Simulation summary

| compound | symmetry | system | method | remark | E_vac − E_CBM [eV] | measured |
|---|---|---|---|---|---|---|
| SnGeSSe | Pmc21 | (110) surface, 14.6 Å film | HSE06@PBE | - | 3.74 | - |
| monoclinic SnGeS4 | P2/m, monoclinic | isolated sheet, layer count 2 | PBE+D3(BJ) | - | 5.58 | - |
| orthorhombic In2AlAs2Sb | Imm2, orthorhombic | (010) surface, 4.3 Å thick film | PBE | - | 3.48 | - |
| baddeleyite-type titania | P21/c, monoclinic | (100) surface, 4.7 Å thick film | HSEsol | - | 4.92 | TiO2 (phase not stated): electron affinity = 3.9 eV |
| rhombohedral lanthanum oxide fluoride | - | (0001) surface, 6.7 Å thick film | PBEsol | - | 1.41 | - |
| Hf3Se4STe | - | isolated sheet | LDA | doubtful | 5.04 | - |
| tetragonal zirconium oxide | - | (100) surface, 10.8 Å thick film | HSE06@PBE | - | 1.61 | ZrO2 (phase not stated): electron affinity = 2.5 eV |
| trigonal SnCd2Se2Te | P-3m1, trigonal | (11-20) surface, 4.2 Å thick film | PBE+D3 | - | 3.85 | - |
| gamma-YDS | P21/c, monoclinic | (010) surface, 16.2 Å thick film | r2SCAN | - | 1.91 | - |
| orthorhombic Ga2AlAs3 | Imm2, orthorhombic | (010) surface, 12.1 Å thick film | HSE06@PBE | - | 3.90 | - |
| cassiterite (stannic oxide) | - | (001) surface, 9.6 Å thick film | PW91 | - | 5.96 | SnO2 (P42/mnm): electron affinity = 4.8 eV |
| Ca2PI | R-3m | (11-20) surface, 17.2 Å film | PBE | - | 2.45 | - |
| trigonal C2Si | P3m1, trigonal | (11-20) surface, 5.9 Å thick film | SCAN | - | 4.69 | - |
| tetragonal Ge2CO2 | I-4m2, tetragonal | isolated sheet, layer count 2 | PBE+D3(BJ) | - | 6.01 | - |
| orthorhombic SnSiO4 | C2221, orthorhombic | (110) surface, 5.3 Å thick film | revPBE+D3(BJ) | - | 5.84 | - |
| beta-Ge3N4 | P63/m | (0001) surface, 6.2 Å film | PBE | - | 5.20 | - |
| tetragonal ScInN2 | P4/mmm, tetragonal | (110) surface, 11.4 Å thick film | PBE | - | 3.66 | - |
| orthorhombic SnGe | Pmna, orthorhombic | (100) surface, film thickness: 8.6 Å, termination: H | LDA | - | 4.06 | - |
| monoclinic Sb2SeTe2 | C2/m, monoclinic | (010) surface, 8.4 Å thick film | HSE06 | - | 4.16 | - |
| trigonal CaZn2Sb2 | P-3m1, trigonal | (11-20) surface, 8.7 Å thick film | LDA | - | 3.52 | - |
| ScAgS2 | R3m | (11-20) surface, 5.5 Å film | PBE | - | 4.06 | - |
| CdI2-type platinum(IV) oxide | - | isolated sheet, layer count 2 | r2SCAN+D3(BJ) | - | 5.46 | - |
| 3C-carborundum | - | (110) surface, film thickness: 6.2 Å, termination: H | PBE0@PBE | - | 2.03 | - |
| rhombohedral NaMoO2 | R-3m, rhombohedral | (11-20) surface, 5.6 Å thick film | PBEsol | - | 2.01 | - |
| β-trisilicon tetranitride | - | (0001) surface, 5.9 Å thick film | PBE | - | 3.88 | Si3N4 (amorphous): electron affinity = 2.1 eV |
| trigonal InAl2P3 | P3m1, trigonal | (11-20) surface, 4.0 Å thick film | HSEsol | - | 3.50 | - |
| orthorhombic zinc monoantimonide | Pbca, orthorhombic | (001) surface, 12.3 Å thick film | LDA | - | 4.59 | - |
| BiSb5Se2Te7 | Cm | sheet, 2 layers | LDA | doubtful | 4.69 | - |
| YScN2 | C2/m | (010) surface, 8.3 Å film | LDA | - | 2.62 | - |
| trigonal HfSSe | P3m1, trigonal | isolated sheet, layer count 2 | PBE | - | 5.05 | - |
| wurtzite indium(III) phosphide | - | (10-10) surface, 3.6 Å thick film | PBE | - | 3.61 | InP (zincblende, F-43m): electron affinity = 4.35 eV (300 K) |
| wurtzite ZnO | P63mc | (10-10) surface, 8.5 Å film | PBE0@PBE | - | 4.40 | electron affinity = 4.6 eV (single crystal, (10-10) face, sputtered and annealed, extrapolated to time zero after annealing, ARUPS) |